Simulation summary

r2SCAN ΔSCF gives a Ga atom (with a share of the trapped electrons; neighbours O at 1.84, 1.84 and 1.95 Å; nearest metal In at 2.68 Å; 1.63 Å from the defect) at an O vacancy (charge 0; the missing O was bonded to 1 In and 2 Ga; nearest metals In at 1.6 Å, Ga at 1.6 Å, Ga at 2.5 Å, Ga at 3.3 Å and Ga at 3.6 Å) in a-InGaZnO4 at a low density of 4.75 g/cm³ (remark: not checked against measurements; a learned potential made the glass; includes a lasting rearrangement of the glass) a Ga 2p chemical shift in binding energy, referenced to the average of all Ga sites in the defect-free film of -0.82 eV.